DFT results

Formula; Case; Method; Remark; ¹¹⁵In C_Q [MHz]
a-InGaZnO4 (low density, 4.75 g/cc); "In atom (bonded to 5 O; 3.08 Å from the defect) at interstitial H (charge +1; as a hydroxyl; nearest metals Ga at 2.2 Å, Zn at 2.3 Å, Zn at 2.4 Å, In at 3.1 Å and Ga at 3.1 Å)"; LAK on r2SCAN geometries; "such values missed their lab check, which had only other elements; a learned potential made the glass; includes a lasting rearrangement of the glass"; -204